Q: What does TASK give for an O vacancy with 2 N in place of 2 O beside it near the interface of amorphous Al2O3 on β-Ga2O3(-201) (z = 1.1 Å into amorphous Al₂O₃, with z = 0 at interface 1) (remark: one site in one model; a metastable level in HSE06; the defect moves or rebonds away from this site; includes a wider rearrangement of the stack; the same calculation in HSE06 missed its lab check)?
A: The defect transition energy (+1/0) measured upward from the top of the β-Ga₂O₃ valence band is 2.56 eV.

Task: estimate the HISS result for a V_O–2H complex near the a-SiO₂/β-Ga₂O₃(-201) interface (1.0 Å into β-Ga₂O₃ from interface 1) (remark: one site in one model; includes a wider rearrangement of the stack; its depth differs with its charge; the same calculation in HSE06 missed its lab check).
Answer: defect transition energy (+2/0) measured upward from the top of the β-Ga₂O₃ valence band 3.94 eV